When an O atom (bonded to 2 In, 1 Ga and 1 Zn; 2.61 Å from the defect) at an O vacancy holding two H (charge 0; as two H on metals; the missing O was bonded to 2 Ga and 1 Zn; nearest metals Zn at 1.8 Å, Ga at 2.0 Å, Ga at 2.2 Å, In at 3.6 Å and Zn at 3.7 Å) in a-InGaZnO4 (cooling rate 270 K/ps) is calculated with LAK on r²SCAN geometries (remark: such values missed their lab check; a learned potential made the glass; includes a lasting rearrangement of the glass), the ¹⁷O quadrupole coupling C_Q (eQV_zz/h) is 2.42 MHz.